Ga<sub>2</sub>CuPd<sub>3</sub> (010) (Ibam, no. 72), thickness t = 6.6 Å; MACE-MPA-0 (machine-learned potential); surface energy 0.95 J/m2
La2O3 (C2/m), F substituting for O (6-fold site), under -1% of biaxial strain in the (11-20) plane, 1 in 18; SevenNet-l3i5+D3(BJ) (machine-learned potential); substitution energy -0.31 eV